Simulation summary

[HSE06] wurtzite AlN (P63mc), Hf on Al's site next to O on N's site, charge +1, spin 1/2, about C1 symmetry, nucleus: N with 4 Al at 1.88 to 1.90 Å, 3.61 Å from the atom with the most spin (remark: the sign means little, as η is near 1): ¹⁴N nuclear quadrupole coupling constant = -0.22 MHz, nuclear quadrupole coupling asymmetry η = 0.90